reduced-density amorphous InGaZnO4 (ρ = 5.24 g cm⁻³), O atom (bonded to 3 In; 3.46 Å from the defect) at interstitial H (charge -1; as a hydroxyl; nearest metals Zn at 2.5 Å, In at 2.5 Å, In at 2.6 Å, Zn at 2.6 Å and In at 3.6 Å) by r²SCAN (remark: such values missed their lab check; a learned potential made the glass; metals trap two of the electrons, and in HSE06 such forms are almost never as stable as charge +1; includes a lasting rearrangement of the glass) => C_Q(¹⁷O) 5.71 MHz, asymmetry parameter of the nuclear quadrupole interaction 0.17